Simulation summary

Calculations on the initial uptake of (cyclopentadienyl)trimethoxohafnium with no inhibitor on clean molybdenum (110) versus OH-terminated amorphous SiO2 (4.1 OH/nm²) (10 Pa precursor partial pressure) with transition-state theory on rev-vdW-DF2//r²SCAN+rVV10 (no better than guessing on published processes) (remark: this method missed its lab check on sticking probabilities; first steps on ideal surfaces, not a film's selectivity; one patch of a glass that a learned potential made; the slab has a lower form; this approach missed its lab check on selectivity; uptake on Mo(110) may be too high) yield a log10(R_Mo(110)/R_SiO2) for uptake at 150 °C of 0.0, a log10(R_Mo(110)/R_SiO2) for uptake at 250 °C of 0.3 and a log10(R_Mo(110)/R_SiO2) for uptake at 350 °C of 1.6.